Calculated properties

harmonic transition-state theory on RPBE//rev-vdW-DF2 predicts that the dehydrogenation of the ethyl ligand, Ru(C2H5)Cp(CO)2* → Ru(C2H4)Cp(CO)2* + H*, on Ru(0001) bearing 7.5 CO per nm² (slab area 1.59 × 10⁻¹⁴ cm² per cell) (remark: may be too fast, as any rise to the separated fragments isn't counted) has a decadic logarithm of the reactive sticking coefficient at 300 °C in the absence of blocking by the layer of -31.6.
harmonic transition-state theory on RPBE//rev-vdW-DF2 predicts that bond scission in CH3OH* to give CH3* and OH* on Mo(110) with a pre-existing CO adlayer of density 7.1 nm⁻² (slab area 1.12 × 10⁻¹⁴ cm² per cell) (remark: a lower path, on which other bonds change too, may exist; any barrier to entering the layer is left out) has a decadic logarithm of the reactive sticking coefficient at 300 °C in the absence of blocking by the layer of -12.2.
harmonic transition-state theory on rev-vdW-DF2 gives the reaction HI* → H* + I* on Ir(111) precovered with 2.5 Me-amd per nm² (1.61 nm² cell, Me-amd: N,N'-dimethylacetamidinate) (remark: this method missed its lab check on clean surfaces' barriers; any barrier to entering the layer is left out; the saddle is mainly another motion than the bond's breaking) a decadic logarithm of the reactive sticking coefficient at 300 °C in the absence of blocking by the layer of 0.0.
harmonic transition-state theory on RPBE//rev-vdW-DF2 predicts that the reaction Rh(C2H4)2(acac)* → Rh(C2H4)2* + acac* on Rh(111) precovered with 6.4 CH3 per nm² (1.57 nm² cell, acac: acetylacetonate) (remark: the barrier may be too high, as the path starts above the reactants' lowest state; the saddle is mainly another motion than the bond's breaking; may be too fast, as any rise to the separated fragments isn't counted) has a decadic logarithm of the reactive sticking coefficient at 300 °C in the absence of blocking by the layer of -45.7.